{"compound": "GaAl4P5", "space_group": "Imm2", "system": "-1% uniaxial strain along [010]", "method": "r²SCAN", "a-axis length [Å]": 3.872, "b-axis lattice constant [Å]": 19.16, "length of lattice vector c [Å]": 5.497, "ρ_calc [g/cc]": 2.707, "mean nearest-neighbor separation [Å]": 2.362, "shortest Ga–X distance (X in the first shell) [Å]": 2.361}
{"compound": "w-boron nitride", "space_group": "P6_3mc, #186", "system": "[0001] axis strained uniaxially by -1%", "method": "GGA-PBEsol", "a-axis length [Å]": 2.544, "length of lattice vector c [Å]": 4.163, "ρ_calc [g/cc]": 3.532, "mean nearest-neighbor separation [Å]": 1.559, "shortest N–X distance (X in the first shell) [Å]": 1.559, "maximum first-shell bond length around nitrogen [Å]": 1.560, "observed": "unstrained BN (wurtzite, P63mc): a = 2.553, c = 4.228 Å (XRD), density = 3.48 g/cm³ (300 K)"}
{"compound": "cuprite-type silver oxide", "method": "GGA-PBE", "a-axis length [Å]": 4.810, "ρ_calc [g/cc]": 6.915, "mean nearest-neighbor separation [Å]": 2.083, "observed": "a = 4.74 Å (C3 (cuprite type), diffraction), density = 7.14 g/cm³ (cubic, 289.65 K)"}
{"compound": "CaEu2Zn8", "space_group": "Immm, #71", "method": "PBE+U", "a-axis length [Å]": 4.111, "b-axis lattice constant [Å]": 4.439, "length of lattice vector c [Å]": 26.72}
{"compound": "InScZnO4", "space_group": "R3m, #160", "system": "[1-100] axis strained uniaxially by +1.5%", "method": "GGA-PBEsol", "a-axis length [Å]": 3.431, "length of lattice vector c [Å]": 26.35, "ρ_calc [g/cc]": 5.423, "mean nearest-neighbor separation [Å]": 2.030, "shortest Zn–X distance (X in the first shell) [Å]": 1.970, "maximum first-shell bond length around zinc [Å]": 2.043}
{"compound": "ordered MgSi0.5Ge0.5N2", "space_group": "Pc, #7", "system": "+1.5% biaxial strain parallel to (010)", "method": "GGA-PBEsol", "a-axis length [Å]": 5.164, "b-axis lattice constant [Å]": 5.331, "length of lattice vector c [Å]": 8.404, "ρ_calc [g/cc]": 3.728, "mean nearest-neighbor separation [Å]": 1.856, "shortest Mg–X distance (X in the first shell) [Å]": 2.087}
{"compound": "Sc3AlGaN5", "space_group": "Imm2", "system": "+2.25% biaxial strain in the (010) plane", "method": "GGA-PBE", "a-axis length [Å]": 3.160, "b-axis lattice constant [Å]": 4.388, "length of lattice vector c [Å]": 15.69, "ρ_calc [g/cc]": 4.605, "mean nearest-neighbor separation [Å]": 2.164, "shortest Ga–X distance (X in the first shell) [Å]": 2.140}
{"compound": "ordered Hf0.25Zr0.25Ti0.5N", "space_group": "Cmmm, #65", "method": "r²SCAN", "a-axis length [Å]": 6.259, "b-axis lattice constant [Å]": 8.827, "length of lattice vector c [Å]": 3.127, "ρ_calc [g/cc]": 8.102, "mean nearest-neighbor separation [Å]": 2.196, "shortest Zr–X distance (X in the first shell) [Å]": 2.229}
{"compound": "K3NiSn4", "space_group": "Pmmn, #59", "method": "GGA-PBE", "a-axis length [Å]": 7.069, "b-axis lattice constant [Å]": 13.14, "length of lattice vector c [Å]": 6.122}
{"compound": "B3AlP4", "space_group": "P-4m2, #115", "method": "GGA-PBEsol", "a-axis length [Å]": 3.321, "length of lattice vector c [Å]": 9.786, "ρ_calc [g/cc]": 2.820, "mean nearest-neighbor separation [Å]": 2.029}
{"compound": "Ga3Al2N2As3", "space_group": "R3m, #160", "system": "[0001] axis strained uniaxially by -2.25%", "method": "GGA-PBE", "a-axis length [Å]": 3.731, "length of lattice vector c [Å]": 45.18, "ρ_calc [g/cc]": 4.718, "mean nearest-neighbor separation [Å]": 2.183, "shortest Al–X distance (X in the first shell) [Å]": 2.197, "maximum first-shell bond length around aluminum [Å]": 2.420}
{"compound": "BaSrMo2O6", "space_group": "P4/mmm", "system": "-1.2% biaxial strain in the (001) plane", "method": "GGA-PBEsol", "a-axis length [Å]": 3.940, "length of lattice vector c [Å]": 8.020, "ρ_calc [g/cc]": 6.838, "mean nearest-neighbor separation [Å]": 2.139, "shortest Mo–X distance (X in the first shell) [Å]": 1.970, "maximum first-shell bond length around molybdenum [Å]": 2.036}